Simulation summary

According to transition-state theory on r²SCAN+rVV10, the reaction MoCl5 → MoCl4* + Cl* at a full inhibitor layer of 1,3-diisopropylimidazol-2-ylidene (bound by IiPr → C9H15N2* + ½ H2; 2.0 per nm²) on Mo(110) (clean surface) (10 Pa gas pressure, 1.54 nm² cell) (remark: not checked against measurements; each molecule is taken to wait as the bound ion; from a constrained structure, not a true saddle; the reference layer relaxed to a lower form; with estimated vibrations) has a log10 of the reverse rate constant in s⁻¹ (400 °C) of 10.9.
At the transition-state theory on optB88-vdW//r²SCAN+rVV10 level, the reaction [C5H7O2]* + Mo(CO)6 → [C5H7O2]Mo(CO)5* + CO at a full inhibitor layer of acetylacetone (enol) (bound by Hacac → C5H7O2* + ½ H2; 3.4 per nm²) on clean TiN(100) (10 Pa gas pressure, 1.78 nm² cell) (remark: not checked against measurements; from a constrained structure, not a true saddle; its electronic state is in doubt; with estimated vibrations) shows a log10 of the rate constant of the reaction from the adsorbed state in s⁻¹ (250 °C) of -29.2.